{"compound": "CsPrMo2O8", "space_group": "Pccm", "method": "r2SCAN meta-GGA", "remark": "4f levels left out", "calculated min. direct gap [eV]": 4.05}
{"compound": "C₁₂H₂₀Ge₂O₂", "space_group": "P2₁/c", "method": "r2SCAN+rVV10", "calculated min. direct gap [eV]": 1.50}
{"compound": "F₅FeSr", "space_group": "P2₁/c", "method": "HSE06 hybrid DFT", "calculated min. direct gap [eV]": 5.10}
{"compound": "GdDyCCl2", "space_group": "P3m1", "method": "HSE06 hybrid DFT", "remark": "4f levels left out", "calculated min. direct gap [eV]": 1.31}
{"compound": "O₆PbRb₂U", "space_group": "Fm3̄m", "method": "r2SCAN meta-GGA", "calculated min. direct gap [eV]": 2.06, "calculated E_g (with SOC) [eV]": 1.74}
{"compound": "cubic elpasolite Cs₂F₆GdNa", "method": "r2SCAN meta-GGA", "calculated min. direct gap [eV]": 7.05}
{"compound": "Ca2Cu2ThS5", "space_group": "C2/m", "method": "HSE06 hybrid DFT", "calculated min. direct gap [eV]": 1.90, "calculated E_g (with SOC) [eV]": 1.72, "calculated SOC-corrected minimum direct gap [eV]": 1.90}
{"compound": "RaAgAmS3", "space_group": "C2/m", "method": "HSE06 hybrid DFT", "calculated min. direct gap [eV]": 1.44}